DFT results

At the r2SCAN+rVV10 level, Al_Cd in ordered Mg0.75Cd0.25Te [P-43m] (ordered alloy) (remark: this charge state isn't settled) shows a Bader charge of the Al atom (defect charge +1) of 2.01 e and a Bader charge of the Al atom (defect charge -1) of 0.67 e.